Computed values

GB diffusion of Te in the Σ5 (310)[001] symmetric tilt GB of fcc Ag by PBEsol (remark: the same calculation in r2SCAN missed its lab check) => relative energy of substitutional Te, referenced to the most stable Te state there 0.00 eV, energy of the Te_Ag–v_Ag pair above the most favourable Te configuration there 0.33 eV, Te interstitial(cy) energy relative to the Te ground-state configuration there 0.30 eV
Si dangling bond backed by three C near the nitrided SiO2/4H-SiC interface on the polar faces, 0.7 Å into the 4H-SiC from interface 1, the Si face, (0001), of 4H-SiC against nitrided SiO2, total charge +1, reaction: Si-H → bare Si + H in a nearby bond by r2SCAN (remark: one path at one site in one model; the same calculation in HSE06 missed its lab check) => energy of the transition state relative to the neutral passivated site alone and a hole at the valence edge of 4H-SiC 2.84 eV, energy of the final state relative to the neutral passivated site alone and a hole at the valence edge of 4H-SiC 2.73 eV
asymmetric 48.6° grain boundary (2 -5 0)/(-14 -1 8) (Σ87) in CsCl-type RuAl by LAK + Landauer transport (remark: the same calculation in r2SCAN missed its lab check on pure metals' clean boundaries; a form of nearly equal energy has another resistance) => RA 1.76 fΩ m², average electron reflection coefficient, incident from the (2 -5 0) grain 69.9 %, average electron reflection coefficient, incident from the (-14 -1 8) grain 70.3 %, G/A (Landauer) 0.3979 ×10¹⁵ S/m²
the gas-phase dissociative ionization e⁻ + Mg(OEt) → Mg⁺ + OEt + 2 e⁻ by PBE0-D3(BJ)//ωB97X-D3(BJ) (remark: not checked against measurements; a structure keeps a stray imaginary mode) => thermodynamic threshold (T = 0 K) 9.93 eV
Si(111) with H termination away from the reaction site, reaction SiH3CH3(g) → SiH3* + CH3* (dissociative adsorption) at two neighbouring top atoms (bare Si and bare Si), 1.15 nm² cell by r2SCAN+rVV10 => ZPE shift of the forward reaction barrier, from the adsorbed state -0.01 eV, zero-point energy correction to the transition-state energy relative to the separated reactants 0.00 eV, ZPE correction to the adsorption energy of the unreacted adsorbed state 0.01 eV, ZPE(product) − ZPE(separated reactants) 0.03 eV
hydroxylated m-ZrO2(-111) with 4.5 bridging OH/nm², tetrakis(dimethylamido)hafnium adsorbed on a full inhibitor layer of bis(dimethylamino)dimethylsilane (bound by SiMe2(NMe2)2 + H* → SiC4H12N* + C2H7N; 2.3 per nm²), less one molecule per cell,, 1.33 nm² cell, gas at 10 Pa by transition-state theory on HSE06-D3(BJ)//r2SCAN+rVV10 (remark: not checked against measurements; with estimated vibrations) => log10(equilibrium coverage) of the molecularly adsorbed species at 250 °C, as a fraction of sites and with reactions neglected -1.7
clean Mo(110) surface, p-toluidine adsorbed, 1.12 nm² cell by transition-state theory on optB88-vdW//r2SCAN+rVV10 (remark: not checked against measurements) => Arrhenius E_des for intact molecular desorption at 250 °C 3.04 eV, log10 of the molecular desorption rate constant in s⁻¹ at 150 °C -16.1, log10 of the molecular desorption rate constant in s⁻¹ at 250 °C -9.2, log10 of the molecular desorption rate constant in s⁻¹ at 350 °C -4.5, log10 of the molecular desorption rate constant in s⁻¹ at 450 °C -1.2
monoclinic (P21/c) Hf0.5Zr0.5O2 with Ba on 3.12% of the cation sites and compensating vacancies on 1.56% of the O sites, clamped to the polar phase's (001) plane at -2% biaxial strain, in its own lowest orientation, one quasi-random Zr16Hf15BaO63 cell by r2SCAN+rVV10 => density ρ 8.094 g/cm3, effective polar phonon frequency 358 cm-1
the reaction MoO2Br2* → MoO2Br* + Br* on Si-terminated tetragonal MoSi2(112) precovered with 12.1 O per nm², 1.24 nm² cell by RPBE//rev-vdW-DF2 (remark: the layer has a lower arrangement that the search missed; the surface itself rearranges; the layer rearranges into a higher form than its reference, and a lower one may exist; may include a further rebuilding of the surface) => apparent activation energy relative to the gas-phase reactant 2.46 eV
bimolecular gas-phase abstraction step Cl + SiH2I2 → SiHI2 + HCl by transition-state theory with Eckart tunneling on ωB97M-V//ωB97X-D3(BJ) (remark: a lower saddle may exist; overstated, as the saddle lies below the reactants) => log10 k at 100 °C (high-pressure limit, k in cm³ molecule⁻¹ s⁻¹) -11.1, log10 k at 200 °C (high-pressure limit, k in cm³ molecule⁻¹ s⁻¹) -11.1, log10 k at 300 °C (high-pressure limit, k in cm³ molecule⁻¹ s⁻¹) -11.2, log10 k at 400 °C (high-pressure limit, k in cm³ molecule⁻¹ s⁻¹) -11.2
gas-phase dissociation iPr → CMe2 + H, parent molecule: isopropyl radical by r2SCAN-D4//ωB97X-D3(BJ) (remark: not checked against measurements; a ground state's spin is unsure) => bond dissociation energy at 0 K 4.61 eV
oxygen vacancy with incorporated fluorine near the interface between amorphous Al2O3 and the amorphous InGaZnO4 beneath it, 1.4 Å into the amorphous Al2O3 from interface 2 by HISS (remark: one site in one model; a nearby site is lower; a lower state of another sort isn't counted; a lower structure may be missing; not checked against measurements) => binding energy Eb referenced to an isolated F atom, positive for a bound state, for the Fermi level at the valence band maximum of amorphous InGaZnO4 2.60 eV, E_bind of F (isolated-atom reference, positive = stable against loss of the atom), EF at mid-gap of amorphous InGaZnO4 4.38 eV, detachment energy of fluorine as a free atom when the Fermi level lies at the conduction band edge of amorphous InGaZnO4 6.15 eV
O interstitial at the coincidence-site interface between Si-terminated CoSi2(111) and N-terminated WC-type TaN(0001), one solute atom per 0.86 nm², matched at 7:12 surface cells, rotated by 10.9°, TaN strained by -2.2% and -2.2% by r2SCAN (remark: this method missed its lab check; an idealized interface, with no sites tried inside the TaN; a lower structure may exist; the clean interface may be only metastable; the fracture surfaces are metastable; a lower, rearranged form isn't counted; the conductor would break within itself first) => Rice-Wang ΔW_sep per solute, solute retained on the cleaved CoSi2 surface (< 0 embrittling) -0.21 eV, ΔW_sep (solute on the CoSi2 fracture surface) -0.04 J/m^2
reaction CH2FCH=CH2(g) + e⁻ → CH2FCHCH(g) + H⁻(g), parent molecule: 3-fluoropropene by CCSD(T)//ωB97X-D3(BJ) (remark: not checked against measurements) => thermodynamic threshold (T = 0 K) 4.02 eV
formation of CF3C(O)CC(CF3)O* and H* from an adsorbed hfac ligand on the Cu(111) facet, hfac: hexafluoroacetylacetonate by rev-vdW-DF2 => transition-state C–H bond length for the bond being broken 1.70 Å, modulus of the imaginary harmonic frequency of the transition structure on a rigid slab 842 cm-1, net atomic Bader charges summed over the adsorbate in the transition state -1.03 e, zero-point energy contribution to the forward activation barrier -0.19 eV
bare (0001) facet of β-phase Si3N4, band of the C-H stretch of CH3 bonded to C (the highest in wavenumber of 3 such; one mode per cell) at the reacting site after the step Hf(NEtMe)4 → Hf(NEtMe)3* + NEtMe*, 1.5 nm² cell by r2SCAN+rVV10 (remark: not checked against measurements; the product may have lower forms) => IR intensity per cell with the field normal to the surface 0.0 km/mol
one Ne atom on free-standing monolayer h-BN with a divacancy by HSE06-D3(BJ) on r2SCAN+rVV10 geometries (remark: r2SCAN+rVV10 missed its lab check on the few such cases measured) => ΔE_ads in the physisorption well (negative when bound) -0.029 eV, adsorption energy in the well inside the pore (vs. free gas, negative if bound) -0.030 eV
α-cristobalite SiO2 cut along the (101) plane and hydroxylated to 4.9 Q³ Si–OH groups per nm², etch step (*O)3SiH + HF(g) + H2O(g) → (*O)3SiF + H2(g) + H2O(g) (HF replacing H, with H2O as the proton's relay), 1.63 nm² cell by transition-state theory on RPBE//r2SCAN+rVV10 (remark: r2SCAN+rVV10 missed its lab check on barriers) => common logarithm of the rate coefficient in s⁻¹ for crossing the barrier from the adsorbed state at 25 °C -16.8, common logarithm of the rate coefficient in s⁻¹ for crossing the barrier from the adsorbed state at 250 °C -4.7, common logarithm of the rate coefficient in s⁻¹ for crossing the barrier from the adsorbed state at 600 °C 1.6
gaseous HfCpMe2, name: (cyclopentadienyl)dimethylhafnium by binary-encounter-Bethe (BEB) theory on Hartree-Fock orbitals with an ωB97M-V threshold (remark: not checked against measurements; Hartree-Fock's electronic state may differ from DFT's) => total electron ionization cross section at 8 eV 0.444 Å², total electron ionization cross section at 10 eV 1.07 Å², total electron ionization cross section at 12 eV 2.49 Å², total electron ionization cross section at 15 eV 4.77 Å², total electron ionization cross section at 20 eV 9.52 Å², total electron ionization cross section at 30 eV 16.0 Å²
dissociation step *CCCC → *CCC + *C on the (111) facet of Al3Sc terminated by both Al and Sc by RPBE//rev-vdW-DF2 (remark: not checked against measurements; an adsorbed atom has sunk below the surface) => reaction energy E_rxn, non-interacting separate adsorbates -0.36 eV
gaseous B2H6, name: diborane by ωB97M-V//ωB97X-D3(BJ) => energy of the relaxed cation relative to the cation at the neutral geometry -0.72 eV
zirconium vacancy defect in the amorphous phase of Zr41Si11N48, mean over sites by PBEsol on r2SCAN geometries (remark: not checked against measurements; a learned potential made the glass; sites were chosen for an easy hop of the host's atom) => vacancy formation energy with μ_Zr = E_bulk(Zr) 3.79 eV
hcp Zn (P63/mmc) by r2SCAN => cell parameter a 2.608 Å, unit-cell parameter c 4.907 Å [experimental value: a = 2.66, c = 4.93 Å]
surface reaction SiClOC(CH3)(CHC(CH3)(O))(ads) → SiOC(CH3)(CHC(CH3)(O))(ads) + Cl(ads) on IrSi(011) with Si termination (b < a < c setting) by r2SCAN+rVV10//rev-vdW-DF2 (remark: the same calculation in rev-vdW-DF2 missed its lab check) => intrinsic activation energy of the surface step, from the adsorbed reactant 0.43 eV